DFT results

compound & case & functional & remark & result \\
\hline
α-cristobalite SiO2(101) with 4.9 Si-H per nm² & etch step (*O)3SiH + HF(g) + HF(g) → (*O)2SiHF + *OH + HF(g) (HF breaking the Si-O back bond, with a second HF as the proton's relay), 1.63 nm² surface cell & r2SCAN+rVV10 & charges from the smooth valence density & Bader charge of the reacting Si atom at the transition state 3.10 e; Bader charge of the reacting O atom at the transition state -1.56 e \\
amorphous Si$_3$N$_4$ with 4.3×10¹⁴ cm⁻² NH$_2$ and 4.3×10¹⁴ cm⁻² NH & reaction CH3O3S* + H2O → MeSO3H + OH* at a full inhibitor layer of methanesulfonic acid (bound by MeSO3H + NH2* → CH3SO3* + NH3; 3.4 per nm²), 1.16 nm² supercell & r2SCAN+rVV10 & one patch of a glass that a learned potential made; the slab has a lower form & Bader charge of the reacting Si atom at the transition state 3.19 e; Bader charge of the reacting H atom at the transition state 0.63 e \\
a-HfO$_2$ (6.7 OH/nm²) & reaction O-[C4H12NSi]* + HfCp(OMe)3 → O-Hf(C5H5)(OMe)2* + [C4H12NSi]OMe (HfCp(OMe)3 = (cyclopentadienyl)trimethoxohafnium) at a full inhibitor layer of bis(dimethylamino)dimethylsilane (bound by SiMe2(NMe2)2 + H* → SiC4H12N* + C2H7N; 1.7 per nm²), less one molecule per cell,, 1.19 nm² supercell & r2SCAN+rVV10 & one patch of a glass that a learned potential made & Bader charge of the reacting Si atom at the transition state 3.09 e; Bader charge of the reacting Hf atom at the transition state 2.59 e \\
a-Al$_2$O$_3$ (7.2 OH/nm²) & reaction O-[C6H15Si]* + MoO2Cl2 → O-MoOCl2(O[C6H15Si])* at a full inhibitor layer of butyl(dimethylamino)dimethylsilane (bound by SiMe2(nBu)(NMe2) + H* → SiC6H15* + C2H7N; 2.7 per nm²), less one molecule per cell,, 1.11 nm² supercell & r2SCAN+rVV10 & an unconfirmed saddle; one patch of a glass that a learned potential made; the reference layer relaxed to a lower form; the slab has a lower form & Bader charge of the reacting Si atom at the transition state 2.97 e; Bader charge of the reacting Mo atom at the transition state 2.56 e \\